Calculated properties

Cr₂O₃H₃Cl₃ (space group Fdd2) by a test of r2SCAN+U's magnetic order (no splitting calculated) (remark: not an altermagnet, but too close in energy to one to be ranked) => HSE06-calculated average altermagnetic (AM) splitting of opposite-spin bands 0.000 eV
TcO2 (space group P42/mnm) by HSE => HSE06-calculated average altermagnetic (AM) splitting of opposite-spin bands 0.130 eV
B8 MnO by HSE => HSE06-calculated average altermagnetic (AM) splitting of opposite-spin bands 0.113 eV
CuFeVO5 (space group C2/c) by HSE => HSE06-calculated average altermagnetic (AM) splitting of opposite-spin bands 0.074 eV